ScGa2AlN4 (Amm2), -0.75% uniaxial strain along [100]
functional: GGA-PBEsol
volume: 11.8 Å3/atom